Ca2CuO3 [Immm]
functional: WC
DOS near EF (about ±0.2 eV): 0.117 states/eV per atom

BaCu2Ga5 [Immm, orthorhombic]
functional: DFT-PBEsol
bulk modulus K: 69 GPa

Ti2SiGeO8 [I-4m2]
functional: SevenNet-l3i5+D3(BJ) (machine-learned potential)
heat of formation: -2.54 eV per atom

Ag2CuF4 [Cmce, orthorhombic], (001) plane strained biaxially by +1%
functional: hybrid DFT (HSE06)
net magnetization: 0.14 Bohr magnetons per atom

Mn3Ir [P63/mmc, hexagonal]
functional: hybrid DFT (HSE06)
calculated band gap: 0.00 eV
measured: Mn3Ir (L12 (AuCu3 type), Pm-3m): band gap = 0 eV (metallic, no gap)

C2N2S3 [Pnma, orthorhombic]
functional: DD-RSH-CAM
calculated lowest direct bandgap: 5.135 eV

Li2Pb2Se3 [C2/m], on the lattice of Li2Sn2Se3
functional: PET-MAD-S 1.6 (machine-learned potential)
bulk modulus K: 30 GPa

Nb2Mo5Co [Pmmm, orthorhombic]
functional: hybrid DFT (HSE06)
DOS near EF (about ±0.2 eV): 0.397 states/eV per atom
degree of spin polarisation around EF: 4.04 %
maximum site-projected spin moment: 1.949 μ_B

Au2MgSiS3Se [Cm, monoclinic]
functional: GW (G0W0@HSE06)
strong optical absorption onset E_onset at 10 μm⁻¹: 3.121 eV
reflectance R at λ = 589 nm: 21.05 %
real part of the complex refractive index at 589 nm: 2.696
imaginary refractive index (589 nm): 0.000
real part of the complex refractive index at 193 nm: 2.286
imaginary refractive index (193 nm): 1.590

AgNi3Al4 [P4/mmm, tetragonal]
functional: DFT-PBEsol
heat of formation: -0.50 eV per atom

VRhAu [I4mm, tetragonal]
functional: DFT (r2SCAN)
DOS near EF (about ±0.2 eV): 0.837 states/eV per atom
average Fermi velocity: 2.545 10⁵ m/s

cubic GeS [Fm-3m, cubic]
functional: r2SCAN+rVV10
length of lattice vector a: 5.366 Å
crystallographic density Dx: 4.501 g cm⁻³
average distance from each atom to its closest neighbor: 2.683 Å
d_min(Ge–any atom): 2.683 Å
measured: GeS (amorphous): density = 3.31 g/cm³ (red-brown form, specific gravity)